Simulation summary

[r2SCAN-D4//ωB97X-D3(BJ)] the gas-phase dissociation GeH2(vinyl) → GeH2 + C2H3 (remark: not checked against measurements): bond dissociation energy at 0 K = 2.61 eV
[ωB97M-V//ωB97X-D3(BJ)] the gas-phase dissociation Hf(NMe2)(OH) → Hf(NMe2) + OH (remark: not checked against measurements): bond dissociation energy at 0 K = 5.61 eV
[CCSD(T)//ωB97X-D3(BJ)] the gas-phase dissociation GaH3(NCMe) → GaH3 + MeCN, NCMe: acetonitrile (remark: not checked against measurements): bond dissociation energy at 0 K = 0.59 eV
[PBE0-D3(BJ)//ωB97X-D3(BJ)] CoOI + I channel of gas-phase CoOI2 dissociation (remark: not checked against measurements; a ground state's spin is unsure; an electronic state is unsure): bond dissociation energy at 0 K = 0.82 eV
[r2SCAN-D4//ωB97X-D3(BJ)] gas-phase dissociation ScMe2 → ScMe + CH3 (remark: not checked against measurements): bond dissociation energy at 0 K = 2.56 eV
[ωB97M-V//ωB97X-D3(BJ)] gas-phase dissociation RuCp(allyl) → RuCp + allyl (remark: not checked against measurements): bond dissociation energy at 0 K = 3.79 eV
[PBE0-D3(BJ)//ωB97X-D3(BJ)] the gas-phase dissociation Rh(C5Me5)(C2H4) → Rh(C5Me5) + C2H4 (remark: not checked against measurements): bond dissociation energy at 0 K = 2.10 eV
[ωB97M-V//ωB97X-D3(BJ)] the gas-phase dissociation InMe2Br → InMeBr + CH3 (remark: not checked against measurements): bond dissociation energy at 0 K = 2.68 eV
[r2SCAN-D4//ωB97X-D3(BJ)] gas-phase dissociation Cu(acac)2 → Cu(acac) + acac, acac: acetylacetonato (remark: not checked against measurements): bond dissociation energy at 0 K = 3.46 eV
[CCSD(T)//ωB97X-D3(BJ)] gas-phase dissociation GaMeF → GaMe + F (remark: not checked against measurements): bond dissociation energy at 0 K = 4.01 eV
[r2SCAN-D4//ωB97X-D3(BJ)] In(OH) + Cl channel of gas-phase InCl(OH) dissociation (remark: not checked against measurements): bond dissociation energy at 0 K = 2.21 eV
[r2SCAN-D4//ωB97X-D3(BJ)] Ir–I bond in gas-phase IrI (remark: not checked against measurements; includes a large, rough spin-orbit shift): bond dissociation energy at 0 K = 2.76 eV
[ωB97M-V//ωB97X-D3(BJ)] gas-phase dissociation TaCl4(acac) → TaCl4 + acac, acac: acetylacetonato (remark: not checked against measurements): bond dissociation energy at 0 K = 4.25 eV
[B2GP-PLYP-D3(BJ)//ωB97X-D3(BJ)] InFI + F channel of gas-phase InF2I dissociation (remark: not checked against measurements): bond dissociation energy at 0 K = 4.34 eV
[r2SCAN-D4//ωB97X-D3(BJ)] the gas-phase dissociation MoCp2Br → MoCpBr + Cp (remark: not checked against measurements): bond dissociation energy at 0 K = 3.49 eV
[PBE0-D3(BJ)//ωB97X-D3(BJ)] gas-phase dissociation GeMe3(NMe2) → GeMe2(NMe2) + CH3 (remark: not checked against measurements): bond dissociation energy at 0 K = 3.17 eV
[ωB97M-V//ωB97X-D3(BJ)] gas-phase dissociation TaCl5(SMe2) → TaCl5 + Me2S (remark: not checked against measurements): bond dissociation energy at 0 K = 0.95 eV
[PBE0-D3(BJ)//ωB97X-D3(BJ)] gas-phase dissociation ZrMe4 → ZrMe3 + CH3 (remark: not checked against measurements): bond dissociation energy at 0 K = 3.12 eV
[PBE0-D3(BJ)//ωB97X-D3(BJ)] MoO2Br + Cl channel of gas-phase MoO2ClBr dissociation (remark: not checked against measurements): bond dissociation energy at 0 K = 4.21 eV
[ωB97M-V//ωB97X-D3(BJ)] the gas-phase dissociation SiHBrI → SiHI + Br (remark: not checked against measurements): bond dissociation energy at 0 K = 2.47 eV
[B2GP-PLYP-D3(BJ)//ωB97X-D3(BJ)] reaction TaF5(C2H4)(g) → TaF5(g) + C2H4(g) (remark: not checked against measurements): bond dissociation energy at 0 K = 0.47 eV
[ωB97M-V//ωB97X-D3(BJ)] reaction FeI2(CO)4(g) → FeI2(CO)3(g) + CO(g) (remark: not checked against measurements; a ground state's spin is unsure): bond dissociation energy at 0 K = 1.05 eV
[PBE0-D3(BJ)//ωB97X-D3(BJ)] the gas-phase dissociation ZrF4(NMe3) → ZrF4 + NMe3 (remark: not checked against measurements): bond dissociation energy at 0 K = 1.08 eV
[B2GP-PLYP-D3(BJ)//ωB97X-D3(BJ)] SnCl(AsH3) + Cl channel of gas-phase SnCl2(AsH3) dissociation (remark: not checked against measurements): bond dissociation energy at 0 K = 3.95 eV
[r2SCAN-D4//ωB97X-D3(BJ)] reaction Mo(CO)3(NH3)(g) → Mo(CO)2(NH3)(g) + CO(g) (remark: not checked against measurements; a ground state's spin is unsure): bond dissociation energy at 0 K = 2.88 eV
[ωB97M-V//ωB97X-D3(BJ)] the gas-phase dissociation SnCl4 → SnCl3 + Cl (remark: not checked against measurements): bond dissociation energy at 0 K = 3.56 eV
[ωB97M-V//ωB97X-D3(BJ)] the gas-phase dissociation Rh(iPr-amd) → Rh + iPr-amd, iPr-amd: N,N'-diisopropylacetamidinato (remark: not checked against measurements; a ground state's spin is unsure; spin-contaminated; an atom's spin-orbit lowering may be too small): bond dissociation energy at 0 K = 3.15 eV
[PBE0-D3(BJ)//ωB97X-D3(BJ)] the gas-phase dissociation Sn(tBu)(NMe2) → Sn(NMe2) + tBu (remark: not checked against measurements): bond dissociation energy at 0 K = 1.77 eV
[B2GP-PLYP-D3(BJ)//ωB97X-D3(BJ)] reaction TiF4(NH3)(g) → TiF4(g) + NH3(g) (remark: not checked against measurements): bond dissociation energy at 0 K = 0.77 eV
[B2GP-PLYP-D3(BJ)//ωB97X-D3(BJ)] gas-phase dissociation InMe3 → InMe2 + CH3 (remark: not checked against measurements): bond dissociation energy at 0 K = 2.63 eV
[r2SCAN-D4//ωB97X-D3(BJ)] gas-phase dissociation CMe4 → CH2tBu + H, parent molecule: neopentane (remark: not checked against measurements): bond dissociation energy at 0 K = 4.12 eV
[B2GP-PLYP-D3(BJ)//ωB97X-D3(BJ)] gas-phase dissociation BH3(NHMe2) → BH3 + HNMe2 (remark: not checked against measurements): bond dissociation energy at 0 K = 1.44 eV